Simulation summary

Crystal, Symmetry, Case, Theory, Remark, On-site force constant of Au (softest direction) [eV/Å²], On-site force constant of Au (intermediate direction) [eV/Å²], On-site force constant of Au (stiffest direction) [eV/Å²]
diamond cubic Si, Fd-3m, "Au on Si's site, charge -1", hybrid DFT (HSE06), "rough, as its electronic state depends on the k-points; the force constants are rough", 8.0, 12.2, 12.4
4H-SiC, P63mc, "Au on Si's site, 4H polytype, hexagonal (h) Si site, charge -1, 2 unpaired electrons", DFT (r2SCAN), the force constants are rough; sensitive to a small gap between the defect's levels, 11.3, 11.3, 13.1
monoclinic gallium oxide, -, "Au_Ga center, octahedrally coordinated Ga site, q = +2", hybrid DFT (HSE06), -, 45.1, 53.7, 57.1